Computed values

| Formula | Space group | Case | Functional | Result |
|---|---|---|---|---|
| lead dichloride (PbCl2) | - | film with its surfaces parallel to the (001) planes, ~9 Å thick | rev-vdW-DF2 | EA 3.59 eV |
| HgZn3Se3Te | P3m1 | neutral oxygen at an interstitial site, 32-atom supercell, elemental reference states | DFT (PBEsol) | defect formation enthalpy ΔH_f -0.05 eV |
| Zr3FeCu | C2/m | - | DFT (PBEsol) | bulk modulus 116 GPa |
| Sr3CaS4(110) surface | P4/mmm | t_film = 14.7 Å | hybrid DFT (HSE06) | IP 5.19 eV |